Calculated properties

r2SCAN + SOC predicts that orthorhombic Lu3Ru (Pnma, no. 62) (crystal structure from r2SCAN, cell edges c, a, b in order of increasing length) has a specific Sharvin conductance, (111) plane of 0.174 ×10¹⁵ S/m².
ωB97X-D3(BJ) predicts that gaseous Ru(allyl)Cl(CO)3⁻ (doublet, rearranged, anion of: (allyl)tricarbonylchlororuthenium) has a zero-point vibrational energy (ZPVE) of 2.610 eV.